DFT results

gold in Fm-3m, No. 225, hydrogen interstitial at an edge dislocation with Burgers vector b = 1/2⟨110⟩, slip vector 1/2⟨110⟩ on (111), line sense along ⟨112⟩, one defect per 10.0 Å of dislocation length by DFT (PBEsol) => H nearest-neighbour distance at the dislocation core 1.85 Å, q_Löwdin(H) at the dislocation core -0.21 e, distance from the dislocation core center to the most stable site 4.8 Å, ΔV/V (Voronoi) of its most favorable site in the clean core 2.4 %
disilicon dinitride oxide in Cmc21, No. 36, Mn_Si defect, net magnetization 2 μB (q = +1), 3 μB (q = 0) by DD-r2SCAN (remark: such values missed their lab check) => reorganization energy in charge state +1, from the optimized geometry of charge state 0 0.95 eV, Huang–Rhys factor on the q = +1 potential energy surface, starting from the q = 0 structure 17, effective vibrational energy ħΩ of the charge +1 state along the +1/0 configuration coordinate 48 meV, reorganization energy in charge state 0, from the optimized geometry of charge state +1 1.06 eV, Huang–Rhys factor on the q = 0 potential energy surface, starting from the q = +1 structure 19, effective vibrational energy ħΩ of the charge 0 state along the +1/0 configuration coordinate 49 meV
amorphous Al2O3 with 7.2 OH per nm², band of the Al-O stretch of OH bonded to Al (mixed with the bend of OH bonded to Al; the 2nd highest in wavenumber of 3 such; one mode per cell), 1.1 nm² cell by r2SCAN+rVV10 (remark: not checked against measurements; one small patch, and a learned potential made the glass) => absolute IR intensity A per cell (E-field perpendicular to the surface) 6.6 km/mol
α-cristobalite SiO2(101) with 4.9 single silanols per nm², etch step (*O)3SiF + HCl(g) + NH3(g) → (*O)2SiClF + *OH + NH3(g) (HCl breaking the Si-O back bond, with NH3 as the proton's relay), 1.63 nm² cell by HSE06-D3(BJ)//r2SCAN+rVV10 (remark: not checked against measurements; a proton is already shared or passed in the adsorbed state) => simultaneous adsorption energy of both reactant molecules (below zero when bound) -1.98 eV
bare (-111)-oriented monoclinic HfO2 surface, one impact of a neutral 5 eV H atom, normal incidence, impact parameters 0.80 Å to O (1.2 Å deep) and 1.59 Å to Hf (1.2 Å deep), slab at 0 K, depth measured from the topmost host atom, positive inward by r2SCAN molecular dynamics (remark: the total energy wasn't well conserved; one trajectory, not a mean) => potential energy change at 0.3 fs -0.05 eV, potential energy change at 2.3 fs -0.10 eV, potential energy change at 4.3 fs -0.13 eV, potential energy change at 6.3 fs 0.07 eV, potential energy change at 8.5 fs 1.00 eV, potential energy change at 11.7 fs 2.98 eV
monoclinic zirconia in P21/c, No. 14, Hf_Zr-F_O complex, charge 0, spin 1/2, on the O site with 3 Zr at a mean 2.09 Å, about C1 symmetry, nucleus: Zr with 7 O at 2.04 to 2.28 Å, 3.37 Å from the atom with the most spin by DD-PBE0 on HSE06 geometries (remark: not checked against measurements) => ⁹¹Zr nuclear quadrupole coupling constant (NQCC) -21.0 MHz
Si0.5Ge0.5(100)-(2×1), with one H on each dimer atom, etch step (*Si)2GeH2 → the surface without it + GeH2(g) (GeH2 leaving; once the site has reacted with 1 H2), at the Ge that starts bonded to H at 1.53, H at 1.54, Si at 2.39 and Si at 2.40 Å, whose 2.40 Å bond breaks, whose 2.39 Å bond breaks, 1.22 nm² cell by r2SCAN+rVV10 (remark: one random arrangement of the alloy) => change in perpendicular dipole moment per cell from the starting surface to the end of the step (positive towards the vacuum, any evolved gas removed) -0.04 e Å
clean (100) facet of TiC, ordered monolayer of the amine C4H11N (R-NH2 → RNH2*, R = butyl), coverage 3.57 molecules nm⁻², 1 per surface cell by r2SCAN+rVV10 on rev-vdW-DF2 geometries (remark: not checked against measurements) => monolayer formation energy per molecule from the uncoated substrate and the vapor (negative values favorable) -1.24 eV, work function of the bare surface 4.57 eV